crystal & system & theory & remark & smallest eigenvalue of the on-site force-constant matrix of Ta [eV/Å²] & Ta self-force constant in the principal direction of intermediate stiffness [eV/Å²] & on-site force constant of Ta along the stiffest direction [eV/Å²] \\
\hline
zinc-blende gallium(III) arsenide & Ta dopant on a Ga site, +1 charge state with 1 unpaired e⁻ & HSE06 & from a small supercell, whose images affect the defect strongly; rough, as its distortion may be an artifact of one k-point; the force constants are rough & 15.3 & 15.5 & 17.4 \\